Calculated properties

Crystal & Space group & Theory & Remark & Result & experiment \\
\hline
MoPd$_{5}$Au$_{2}$ & I4/mmm & r²SCAN & - & bare plasma frequency ω$_{pl}$ 3.58 eV; v$_{F}$,rms 3.50 ×10⁵ m/s; figure of merit ρ$_{0λ}$ 15.0 ×10⁻¹⁶ Ω m²; lowest plasma frequency ω$_{p}$ 2.74 eV; largest principal value of ω$_{p}$ 3.93 eV; best-axis ρλ 12.7 ×10⁻¹⁶ Ω m² & - \\
Ca$_{2}$IrC$_{2}$ & P$\bar{3}$m1 & r²SCAN & - & 11 component of the elastic stiffness tensor in Voigt notation 103 GPa; 12 component of the elastic stiffness tensor in Voigt notation 46.9 GPa; 13 component of the elastic stiffness tensor in Voigt notation 27.6 GPa; 33 component of the elastic stiffness tensor in Voigt notation 463 GPa; 44 component of the elastic stiffness tensor in Voigt notation 10.7 GPa; 14 component of the elastic stiffness tensor in Voigt notation -8.1 GPa & - \\
Y$_{5}$MgAu$_{4}$ & P4/mmm & r²SCAN & - & width of the energy range where the principal components of Re ε differ in sign 0.00 eV; mean interband ε″ (800–2500 nm) 30 & - \\
ordered Ni$_{3}$Ge$_{0.8}$Si$_{0.2}$ & P4/mmm & r²SCAN & - & N_3d(E$_{F}$) of Ni in states/(eV·Ni atom) 0.61; N_4s(E$_{F}$) of Ge in states/(eV·Ge atom) 0.00; N_4p(E$_{F}$) of Ge in states/(eV·Ge atom) 0.059; N_3p(E$_{F}$) of Si in states/(eV·Si atom) 0.053 & - \\
Sc$_{4}$MgRh$_{2}$Pd & R$\bar{3}$m & r²SCAN & - & wavelength at the reflectance minimum 470 nm; R$_{min}$ at the reflectivity dip 33 % & - \\
YbNiAl$_{2}$ & Cmcm & r²SCAN & - & Re ε$_{r}$ at 633 nm wavelength -2.1; optical dielectric constant (imaginary part, 633 nm) 17 & - \\
Rb$_{2}$Pd$_{3}$Se$_{4}$ & Fmmm & r2SCAN+rVV10 & - & closest Pd–Se contact distance 2.47 Å; closest Rb–Se contact distance 3.58 Å & - \\
Mg2Co2In & Immm & r²SCAN & - & N_3d(E$_{F}$) of Co in states/(eV·Co atom) 0.48; N_5s(E$_{F}$) of In in states/(eV·In atom) 0.045; N_5p(E$_{F}$) of In in states/(eV·In atom) 0.26 & - \\
Ca$_{5}$N$_{2}$Se$_{2}$ & C2/m & r²SCAN & - & valence-band hole effective mass at an angle of 11° to the reciprocal axis a* 0.47 m0; m$_{h}$* (∥ b) 1.9 m0; m* of holes at 11° from the c-axis 2.5 m0 & - \\
Ca$_{2}$MgAl$_{3}$ & R$\bar{3}$m & r²SCAN & metallic, and in good metals electrons carry most of the heat & electronic thermal conductivity κ$_{e}$ at 300 K estimated using the Wiedemann-Franz law 58 W/(m K); bulk modulus divided by modulus of rigidity 1.28; speed of sound (longitudinal) 6.80 km/s; sound velocity v$_{T}$ (shear mode) 4.20 km/s; average speed of sound 4.64 km/s; Debye temp. 488 K; minimum lattice thermal conductivity κ$_{min}$ 1.1 W/(m K) & - \\
Na$_{2}$Rh$_{2}$SnO$_{6}$ & C2/m & r²SCAN & - & formation energy per atom -1.48 eV/atom & - \\
ZrIn$_{2}$Al & I$\bar{4}$m2 & r²SCAN & - & principal EFG component V$_{zz}$ at the Zr site -3.13 ×10²¹ V/m²; quadrupole asymmetry parameter for zirconium 0.00; magnitude of e²qQ/h at the Zr site 13.3 MHz; highest-frequency Zr NQR line 4.00 MHz; principal EFG component V$_{zz}$ at the Al site -1.17 ×10²¹ V/m²; quadrupole asymmetry parameter for aluminum 0.00 & - \\
LiPtI$_{4}$ & P2$_{1}$/c & r2SCAN+rVV10 & - & volume 31.2 Å3/atom & - \\
Ag7Au & Fm-3m & r²SCAN & - & bare plasma frequency ω$_{pl}$ 8.82 eV; v$_{F}$,rms 14.1 ×10⁵ m/s; figure of merit ρ$_{0λ}$ 9.15 ×10⁻¹⁶ Ω m² & - \\
FeAsSe & P2$_{1}$ & HSE06 & - & calculated min. direct gap 1.72 eV; calculated band-gap energy (incl. SOC) 1.63 eV & FeAsSe (arsenopyrite type, P21/c): band gap 0.6 eV (ceramic, thermal gap, from resistivity at 600-900 K, resistivity vs temperature) \\
Rb2MoO4 & C2/m & r²SCAN & - & 11 component of the elastic stiffness tensor in Voigt notation 53.5 GPa; 12 component of the elastic stiffness tensor in Voigt notation 20.7 GPa; 13 component of the elastic stiffness tensor in Voigt notation 17.7 GPa; 22 component of the elastic stiffness tensor in Voigt notation 44.5 GPa; 23 component of the elastic stiffness tensor in Voigt notation 12.7 GPa; 33 component of the elastic stiffness tensor in Voigt notation 63.8 GPa & - \\
BaAg6In4 & P-6 & r²SCAN & - & Ba 5p PDOS per atom integrated over occupied states 6.0; mean energy of the filled barium 5p states measured from the Fermi level -13.83 eV; Ag 4d PDOS per atom integrated over occupied states 9.8; mean energy of the filled silver 4d states measured from the Fermi level -5.05 eV; In 5s PDOS per atom integrated over occupied states 1.4; mean energy of the filled indium 5s states measured from the Fermi level -5.44 eV & - \\
Ac$_{3}$Cu$_{2}$GaO$_{9}$ & P$\bar{3}$m1 & r²SCAN & - & energy above the convex hull 22 meV/atom; cohesive energy 5.60 eV/atom; theoretical density 9.33 g/cc; formation energy E$_{f}$ calculated with spin–orbit coupling (SOC) -2.478 eV/atom & - \\
Li$_{4}$DyHo$_{3}$S$_{8}$ & R$\bar{3}$m & r²SCAN & - & valence-band separation E$_{v1}$ − E$_{v2}$ 0.05 eV & - \\
AgIn$_{3}$Bi & P2$_{1}$/m & r2SCAN+rVV10 & - & bare plasma frequency ω$_{pl}$ 5.75 eV; v$_{F}$,rms 8.99 ×10⁵ m/s; figure of merit ρ$_{0λ}$ 14.4 ×10⁻¹⁶ Ω m²; lowest plasma frequency ω$_{p}$ 4.62 eV; largest principal value of ω$_{p}$ 6.58 eV; best-axis ρλ 11.4 ×10⁻¹⁶ Ω m² & - \\
AcSCl & P2$_{1}$/c & HSE06 & - & calculated min. direct gap 4.48 eV; calculated band-gap energy (incl. SOC) 4.39 eV; calculated minimum vertical band gap in the presence of SOC 4.47 eV & - \\
Cs$_{2}$KScSb$_{2}$ & Ibam & r2SCAN+rVV10 shifted to the HSE06 gap & - & static refractive index n(0) 2.49; electronic contribution to the dielectric constant 6.19; 589 nm refractive index 3.03; optical anisotropy Δn in the long-wavelength limit 0.208; birefringence Δn at 589 nm 0.395; threshold energy for direct absorption of 1 per micrometer 1.81 eV & - \\
Sr$_{2}$Cu$_{5}$Al$_{5}$ & Pmmm & r²SCAN & - & electronic DOS at the Fermi energy 0.39 per eV per atom & - \\
Ca$_{2}$LuRuO$_{6}$ & C2/m & HSE06 & - & calculated bandgap energy 2.38 eV & - \\
Zn2InTeO6 & C2/c & r²SCAN & - & mean Zn Bader volume 10.9 Å^3; mean In Bader volume 11.8 Å^3; mean Te Bader volume 11.4 Å^3; mean O Bader volume 13.6 Å^3 & - \\
C$_{7}$H$_{7}$NS$_{4}$W & P$\bar{1}$ & r2SCAN+rVV10 shifted to the HSE06 gap & - & static refractive index n(0) 2.22; electronic contribution to the dielectric constant 4.91; 589 nm refractive index 2.41; optical anisotropy Δn in the long-wavelength limit 0.282; birefringence Δn at 589 nm 0.365; threshold energy for direct absorption of 1 per micrometer 2.30 eV & - \\
C$_{10}$H$_{10}$N$_{2}$O$_{7}$S$_{2}$Zn$_{2}$ & C2/c & r2SCAN+rVV10 & - & principal EFG component V$_{zz}$ at the N site -6.15 ×10²¹ V/m²; quadrupole asymmetry parameter for nitrogen 0.15; magnitude of e²qQ/h at the N site 3.04 MHz; highest-frequency N NQR line 2.40 MHz; principal EFG component V$_{zz}$ at the Zn site 2.84 ×10²¹ V/m²; quadrupole asymmetry parameter for zinc 0.52 & - \\
TeSO$_{5}$ & P$\bar{1}$ & HSE06 & - & calculated min. direct gap 5.03 eV; calculated band-gap energy (incl. SOC) 4.74 eV; calculated minimum vertical band gap in the presence of SOC 4.77 eV & - \\
Rb$_{2}$LiPO$_{4}$ & Cmc2$_{1}$ & HSE06 & - & calculated bandgap energy 6.35 eV & - \\
La$_{2}$Pt$_{6}$Si & C2/m & r²SCAN & - & L* value 79; a* value 2; CIE 1976 b* coordinate 6; C* 6 & - \\
GeNTe & C2/m & r2SCAN+rVV10 shifted to the HSE06 gap & - & refractive index n$_{b}$ at 589 nm 1.96; RI at 589 nm (along a) 2.00; RI (λ = 589 nm, ⊥ ab plane) 3.38 & - \\
La$_{4}$AuPS$_{2}$ & P2/m & r2SCAN+rVV10 & - & calculated bandgap energy 0.00 eV & - \\